DFT results

Within r2SCAN, Nb$_{2}$TaB$_{4}$ (space group Immm, No. 71) is found to have a magnetic moment per atom of 0.00 μB/atom.
Bi$_{4}$Y$_{5}$NaK$_{2}$Se$_{2}$ (space group R$\bar{3}$m, No. 166) was studied in r2SCAN+rVV10, where its magnetic moment per atom equals 0.00 μB/atom.
Within r2SCAN, LaNiSn3 (space group Cmmm) is found to have a magnetic moment per atom of 0.00 μB/atom.
Y3AsS3 (space group Pm-3m) was studied in r2SCAN, where its magnetic moment per atom equals 0.00 μB/atom.